Calculated properties

formula  symmetry  functional  optical reflectivity R at 450 nm [%]  optical reflectivity R at 550 nm [%]  optical reflectivity R at 633 nm [%]  optical reflectivity R at 650 nm [%]
NbV2Mo  P4/mmm, tetragonal  r2SCAN  57  61  59  59